First-principles data

Nb3 Ni2 (110) surface [I4/mmm, No. 139], film thickness 6.8 Å by HSE06 -> near-Fermi-level density of states (DOS, window half-width ≈ 0.2 eV) 0.839 states/eV per atom